crystal; space group; system; functional; remark; result
AlYGe; I4/mmm, #139; Cd_Al, 1/10 substitution; DFT (r2SCAN); -; "cell length a 4.121 Å; lattice parameter c 14.48 Å; ⟨dNN⟩ (dopant site, 12-fold coordination) 2.992 Å; volumetric strain based on volume per atom 1.041 %"
Ti3Se5; P-1; neutral Ti vacancy (site 3 of 4), 32-atom cell, Ti-rich; DFT-LDA; doubtful: it includes the strain energy of another functional's geometry; defect formation enthalpy ΔHf 3.65 eV